Calculated properties

An In atom (neighbours O at 2.04, 2.12, 2.12 and 2.31 Å; H at 1.87 Å; nearest metal Zn at 3.19 Å; 1.87 Å from the defect) at an O vacancy holding one H (charge +1; as H on metal; the missing O was bonded to 3 In and 1 Zn; nearest metals In at 2.0 Å, In at 2.2 Å, Zn at 2.3 Å, In at 2.4 Å and Zn at 3.2 Å) in amorphous In-Ga-Zn oxide (In:Ga:Zn = 4:1:1) was studied in DFT (r2SCAN) (remark: not checked against measurements; a learned potential made the glass; without the cell's charged background, about 0.2 eV higher per unit of positive charge; with the core hole its sign may differ), where its initial-state In 1s binding energy relative to the average for indium in the defect-free film equals 0.37 eV and its change in the atom's initial-state In 1s binding energy on introducing the defect equals 0.46 eV.

Mo guest atoms at the symmetric (10-11)[1-210] tilt boundary of hcp Ru (Ru-site substitution, solute areal density 2.53 nm⁻²) was studied in DFT (r2SCAN), where its shortest Mo-Ru contact equals 2.63 Å, its Bader charge on the molybdenum solute equals 0.85 e and its expansion normal to the boundary relative to the clean boundary equals 0.03 Å.

The reaction O-ZrCl3* + H2O → O-ZrCl2(OH)* + HCl (co-reactant's ligand exchange; following O-H* + ZrCl4 → O-ZrCl3* + HCl; the grafted Zr is bonded to one O and one OH of the surface) on SiO2(101) surface (α-cristobalite) bearing 4.9 OH/nm² as single silanols (lateral cell area of 1.63 nm²) was studied in r2SCAN+rVV10, where its zero-point energy correction to the activation energy from the adsorbed state equals -0.14 eV, its ΔZPE of the transition state relative to the separated reactants equals -0.04 eV, its zero-point energy correction to the adsorption energy before reaction equals 0.11 eV and its ZPE contribution to the overall reaction energy, with reactants and products both at infinite separation equals -0.08 eV.

Within RPBE//rev-vdW-DF2, C2H4* → 2 CH2* on Al-terminated Al3Ti(110) (remark: not checked against measurements) is found to have a reaction energy with each species adsorbed separately of -0.10 eV.

The reaction RuCp2 → C10H9Ru* + H* (by C-H scission; RuCp2 = bis(cyclopentadienyl)ruthenium) at a full inhibitor layer of pyridine (bound by pyridine → C5H4N* + ½ H2; 4.7 per nm²), less one molecule per cell, on bare copper(111) (10 Pa gas pressure, 1.48 nm² cell) was studied in transition-state theory on rev-vdW-DF2//r2SCAN+rVV10 (remark: not checked against measurements; with estimated vibrations), where its Arrhenius activation energy of the surface reaction starting from the adsorbed state at 250 °C equals 1.84 eV, its log10 of the first-order rate constant for reaction of the adsorbed species, in s⁻¹, at 250 °C equals -5.0, its log10 of the backward rate constant (s⁻¹) at 250 °C equals 6.5 and its lg of the reactive collision probability at the surface at 250 °C equals -17.3.

wurtzite ZnO with Na on 8.33% of the cation sites and Y on 8.33% of the cation sites (stress-free, one quasi-random Zn40Na4Y4O48 cell) was studied in r2SCAN+rVV10, where its mean Z* of Zn normal to the c axis equals 2.06 e, its Z*33(Zn), mean, with axis 3 along c equals 2.09 e, its mean Z* of Na normal to the c axis equals 1.01 e, its Z*33(Na), mean, with axis 3 along c equals 1.08 e, its mean Z* of Y normal to the c axis equals 3.41 e and its Z*33(Y), mean, with axis 3 along c equals 3.61 e.

the prereaction complex for Si(OCH3)3(CH2CH2CH3)(g) + Si(CH3)(OSiH3)3(g) → Si(CH3)(OCH3)2(CH2CH2CH3)(g) + Si(OCH3)(OSiH3)3(g) (singlet; second reactant: a molecular model of a methyl; surface modeled: a low-k organosilicate) was studied in PBE0-D3(BJ)//ωB97X-D3(BJ) (remark: not checked against measurements), where its H_rel (298 K, separated reactants as zero) equals -29.2 kJ/mol.

gaseous TiCl3(SMe)⁺ (doublet, cation of: trichloro(methanethiolato)titanium) was studied in ωB97X-D3(BJ), where its center-to-ligand Ti-Cl separation equals 2.125 Å, its distance between Ti and S equals 2.433 Å, its angle between two Ti–Cl bonds equals 116 °, its minimum Cl-Ti-S angle equals 101 ° and its ∠(Cl–Ti–S)_max equals 103 °.

An O atom (bonded to 3 Ga at 1.84 to 1.88 Å) in amorphous phase of In-Ga-Zn-O with 1:3:2 cation stoichiometry (quenched sample no. 7, free of defects) was studied in r2SCAN with semicore states (remark: such values missed their lab check; a learned potential made the glass), where its nuclear quadrupole coupling constant C_Q of ¹⁷O equals 6.10 MHz.

the Mo-terminated A15 Mo3Si(001) / 4 atomic planes of hcp Ru(0001) / Mo-terminated A15 Mo3Si(001) junction (written from the bottom layer up, lattice-matched with 4:15:4 surface cells, strains up to 1.4%, close-packed rows misoriented by 14° at the lower interface and 14° at the upper) was studied in DFT (r2SCAN) (remark: an idealized interface), where its interlayer spacing (between the Ru and the upper Mo3Si) equals 1.72 Å, its Ru–Si distance of closest approach between the Ru interlayer and the Mo3Si on top equals 2.44 Å and its Ru–Mo distance of closest approach between the Ru interlayer and the Mo3Si on top equals 2.25 Å.

fluorinated bixbyite In2O3(111), with 3.4 bridging F per nm², after adsorbing 3.4 HF per nm² (1.78 nm² cell) was studied in HSE06//r2SCAN+rVV10 (remark: a rebuilt layer, which a real surface needn't reach), where its VBM position of the slab on the absolute vacuum scale equals -8.14 eV and its vacuum-aligned CBM energy of the slab equals -5.29 eV.

Within HSE06 on r2SCAN+rVV10 geometries, a free-standing HfO2 slab (parent phase: non-polar orthorhombic Pbcn, orientation: (100), cation layers: 6) (hkl for a 4.9 × 5.7 × 5.2 Å cell, ε_biax = -3%, bare) (remark: not checked against measurements; the film left that phase as it relaxed, and what it became depends on the search) is found to have a slab excess energy over the equally strained bulk, divided by the combined area of both faces of 1.603 J/m², a relative energy (unstrained monoclinic P21/c bulk taken as zero) of 580.6 meV per cation and an absolute vacuum-level difference between the two surfaces of 0.00 eV.